Computed values

## non-polar orthorhombic (Pbcn) HfO2 with Y on 6.25% of the cation sites and Ta on 6.25% of the cation sites, clamped to the polar phase's (001) plane at -2% biaxial strain, in its own lowest orientation, one quasi-random Hf28Y2Ta2O64 cell
r2SCAN results
remark: not checked against measurements
energy relative to the polar Pca21 film: -18.0 meV per formula unit

## antipolar orthorhombic (Pbca) Hf0.5Zr0.5O2 with Y on 6.25% of the cation sites and Ta on 6.25% of the cation sites, clamped to the polar phase's (001) plane at -2% biaxial strain, in its own lowest orientation, one quasi-random Hf14Zr14Y2Ta2O64 cell
r2SCAN results
remark: not checked against measurements
energy relative to the polar Pca21 film: -40.6 meV per formula unit

## Y-doped, O-deficient tetragonal ZrO2 (P42/nmc) with Y on 12.5% of cation sites and compensating vacancies on 3.12% of O sites, polar-phase (111) in-plane lattice, ε_∥ = +2%, this phase in its lowest-energy epitaxial orientation, single quasirandom Zr28Y4O62 supercell
r2SCAN results
remark: the same calculation in r2SCAN+rVV10 missed its lab check; the polar phase is strongly distorted; a more distorted form of the stress-free polar phase is lower; the tetragonal cell is distorted, and is tetragonal only on average
energy relative to the polar Pca21 film: -34.1 meV per formula unit

## Gd-doped monoclinic HfO2 (P21/c) with Gd on 6.25% of cation sites and charge-compensating vacancies on 1.56% of O sites, polar-phase (001) in-plane lattice, ε_∥ = +2%, this phase in its lowest-energy epitaxial orientation, single quasirandom Hf30Gd2O63 supercell
HSE06 on r2SCAN+rVV10 geometries results
remark: not checked against measurements
energy relative to the polar Pca21 film: -82.1 meV per formula unit

## ZrO2, o-phase, Pbca, antipolar, epitaxially strained to the (011) plane of the polar phase at +3% biaxial strain, in its own lowest-energy orientation
r2SCAN+rVV10 results
remark: not checked against measurements
energy relative to the polar Pca21 film: 8.6 meV per formula unit

## antipolar o-HfO2 (Pbca) with 6.25% La cation substitution compensated by 1.56% vacancies on the O sublattice, polar-phase (111) in-plane lattice, ε_∥ = +1%, this phase in its lowest-energy epitaxial orientation, single quasirandom Hf30La2O63 supercell
r2SCAN results
remark: not checked against measurements
energy relative to the polar Pca21 film: -8.5 meV per formula unit

## N-substituted o-HfO2 (Pca2₁, polar) with N on 3.12% of anion sites and compensating vacancies on 1.56% of O sites, epitaxially matched to polar-phase (111) at -2% in-plane biaxial strain, oriented to minimize its own energy, Hf32O61N2 cell
PBEsol results
remark: not checked against measurements
energy relative to the polar Pca21 film: -0.1 meV per formula unit

## titanium-doped HfO2 in the polar Pca2_1 phase, Ti on 6.25% of cation sites, polar-phase (001) in-plane lattice, ε_∥ = +2%, this phase in its lowest-energy epitaxial orientation, single quasirandom Hf30Ti2O64 supercell
HSE06 on r2SCAN+rVV10 geometries results
remark: not checked against measurements
energy relative to the polar Pca21 film: -9.8 meV per formula unit

## titanium-doped HfO2 in the polar Pca2_1 phase, Ti on 12.5% of cation sites, polar-phase (111) in-plane lattice, ε_∥ = -2%, this phase in its lowest-energy epitaxial orientation, single quasirandom Hf28Ti4O64 supercell
r2SCAN results
remark: not checked against measurements
energy relative to the polar Pca21 film: 0.0 meV per formula unit

## antipolar orthorhombic (Pbca) HfO2 with Nd on 6.25% of the cation sites and compensating vacancies on 1.56% of the O sites, clamped to the polar phase's (111) plane at 0% biaxial strain, in its own lowest orientation, one quasi-random Hf30Nd2O63 cell
r2SCAN+rVV10 results
remark: not checked against measurements
energy relative to the polar Pca21 film: -12.7 meV per formula unit

## antipolar orthorhombic (Pbca) Hf0.5Zr0.5O2 with Sr on 3.12% of the cation sites and compensating vacancies on 1.56% of the O sites, clamped to the polar phase's (111) plane at -3% biaxial strain, in its own lowest orientation, one quasi-random Zr16Hf15SrO63 cell
r2SCAN results
remark: not checked against measurements
energy relative to the polar Pca21 film: -27.1 meV per formula unit

## antipolar o-Hf0.5Zr0.5O2 (Pbca) with 12.5% Sc cation substitution compensated by 3.12% vacancies on the O sublattice, polar-phase (111) in-plane lattice, ε_∥ = -2%, this phase in its lowest-energy epitaxial orientation, single quasirandom Hf14Zr14Sc4O62 supercell
PBEsol results
remark: not checked against measurements; the polar phase is strongly distorted
energy relative to the polar Pca21 film: 1.7 meV per formula unit

## Ca-doped, O-deficient tetragonal Hf0.5Zr0.5O2 (P42/nmc) with Ca on 6.25% of cation sites and compensating vacancies on 3.12% of O sites, polar-phase (111) in-plane lattice, ε_∥ = +2%, this phase in its lowest-energy epitaxial orientation, single quasirandom Hf15Zr15Ca2O62 supercell
PBEsol results
remark: the same calculation in r2SCAN+rVV10 missed its lab check; the tetragonal cell is distorted, and is tetragonal only on average
energy relative to the polar Pca21 film: -25.0 meV per formula unit

## tetragonal (P42/nmc) ZrO2 with Ce on 6.25% of the cation sites, clamped to the polar phase's (001) plane at +2% biaxial strain, in its own lowest orientation, one quasi-random Zr30Ce2O64 cell
LDA results
remark: the same calculation in r2SCAN+rVV10 missed its lab check; the tetragonal cell is distorted, and is tetragonal only on average
energy relative to the polar Pca21 film: -12.3 meV per formula unit

## polar orthorhombic (Pca21) Hf0.5Zr0.5O2 with Be on 3.12% of the cation sites and compensating vacancies on 1.56% of the O sites, clamped to the polar phase's (001) plane at +2% biaxial strain, in its own lowest orientation, one quasi-random Zr16Hf15BeO63 cell
LDA results
remark: not checked against measurements
energy relative to the polar Pca21 film: -14.6 meV per formula unit

## Sn:ZrO2 in the antipolar Pbca phase, 6.25 cation% Sn, polar-phase (111) in-plane lattice, ε_∥ = 0%, this phase in its lowest-energy epitaxial orientation, single quasirandom Zr30Sn2O64 supercell
r2SCAN+rVV10 results
remark: not checked against measurements
energy relative to the polar Pca21 film: -11.5 meV per formula unit